- GeSiO4 (Cmmm), +3% biaxial strain in the (001) plane, other dimensions held: PBE+D3 calculated VBM–CBM gap 1.97 eV